Simulation summary

At the DFT (PBEsol) level, Rb<sub>3</sub>NbO<sub>8</sub> (space group I-42m) shows an average electron effective mass of 2.00 mₑ.

At the rev-vdW-DF2 level, Hf2Ti2SnS10 (space group C2/m) (+1.6% biaxial strain in the (100) plane) shows an average electron effective mass of 0.69 mₑ.

At the r2SCAN meta-GGA level, Ca<sub>2</sub>Lu<sub>2</sub>O<sub>5</sub> (space group P4/mmm) shows an average electron effective mass of 0.40 mₑ.

According to r²SCAN+D3(BJ)-ATM, C<sub>8</sub>H<sub>5</sub>ClN<sub>4</sub> (space group P-1) (at p = 3 GPa) has an average electron effective mass of 1.33 mₑ.

At the AM05 level, CsCl-type CaO shows an average electron effective mass of 0.58 mₑ. In experiments on CaO (phase not stated), the electron mass is 0.5 m_e (700 K, Hall mobility).

According to r²SCAN+D3(BJ), HfNF (space group R-3m) has an average electron effective mass of 0.95 mₑ.

At the DFT (PBEsol) level, BaSrTi2O6 (space group P4/mmm) (on the lattice of BaSrZr2O6) (remark: doubtful) shows an average electron effective mass of 0.65 mₑ.

At the vdW-DF-cx level, PSF3 (space group Pmn21) (at 4 GPa) shows an average electron effective mass of 1.30 mₑ.